Simulation summary

vapour-phase ligand metathesis Al(C$_2$H$_5$)$_2$(CH$_3$) + Al(CH$_3$)$_3$ → 2 Al(C$_2$H$_5$)(CH$_3$)$_2$
functional: ωB97M-V//ωB97X-D3(BJ)
remark: not checked against measurements
enthalpy of reaction at 298 K: -0.4 kJ mol⁻¹
reaction Gibbs free energy (T = 100 °C, p = 1 bar): -5.7 kJ mol⁻¹
reaction Gibbs free energy (T = 200 °C, p = 1 bar): -7.3 kJ mol⁻¹
reaction Gibbs free energy (T = 300 °C, p = 1 bar): -8.8 kJ mol⁻¹
reaction Gibbs free energy (T = 400 °C, p = 1 bar): -10.4 kJ mol⁻¹

gas-phase formation of Rh(CH$_2$CHCH$_2$)$_2$Cl and Ti(CH$_2$CHCH$_2$)Cl$_3$ from Rh(CH$_2$CHCH$_2$)$_3$ and TiCl$_4$ via ligand exchange
functional: r2SCAN-D4//ωB97X-D3(BJ)
remark: not checked against measurements
enthalpy of reaction at 298 K: 87.0 kJ mol⁻¹